ZrHfO4 [Pc, No. 7], hafnium-site strontium (Sr_Hf), polar orthorhombic phase, Hf and Zr in alternate (001) planes, charge -1, spin 1/2, about C1 symmetry, nucleus: O with 1 O at 2.08 Å, 2 Zr at 2.19 to 2.35 Å and 2 Hf at 2.20 to 2.25 Å, 2.08 Å from the atom with the most spin by r2SCAN on HSE06 geometries (remark: this charge is never the stable one) -> C_Q(¹⁷O) -5.32 MHz, spin-up minus spin-down electron count in the atom's Voronoi cell 0.353 electrons
SiCl4* → SiCl3* + Cl* over Si-terminated NiSi2(111) in the presence of 5.2 CH2CHCH2 per nm², surface cell area 1.15 nm² by RPBE//rev-vdW-DF2 (remark: the surface itself rearranges; the layer has a lower arrangement that the search missed; the search may have missed a lower arrangement of the layer; the barrier may be too low, as DFT didn't follow the whole path; the reactant is unbound in this method, so this means little) -> activation energy from the adsorbed reactant 2.86 eV
reaction Al(CH3CH(CH2)CH3)2(Cp)* → Al(CH3CH(CH2)CH3)2* + (Cp)* on Al/Cu-terminated η2-CuAl(001) (axes b < c < a) by RPBE//rev-vdW-DF2 (remark: this method puts whole depositions too far uphill; an adsorbate's ring lies on the surface, and has nearly left its metal) -> ΔE of reaction with adsorbates at infinite separation -0.67 eV
zinc-blende InP, vacancy–hydrogen complex (V_P–H_i), net charge +1, electron spin 1/2, roughly Cs local symmetry by DD-PBE0 on HSE06 geometries (remark: this charge is never the stable one) -> total spin population on the H atoms 0.09 electrons, total spin population on the In atoms 0.56 electrons, total spin population on the P atoms 0.34 electrons